r2SCAN+rVV10 predicts that a surface Ir atom (bonded to 9 Ir, and to Co of the adsorbate; level with the adsorbate-free surface's top heavy atom; one of 2 alike) beside intact adsorbed CoCp2 on clean Ir(111) surface (areal coverage of 0.98 per square nanometer) (remark: partly dissociated, with a bond stretched by over 18%; may be in another magnetic state) has a shortest Ir–Ir bond length of 2.69 Å, a maximum Ir–Ir bond length of 2.75 Å and an Ir(surface)-Co(adsorbate) bond distance of 2.65 Å.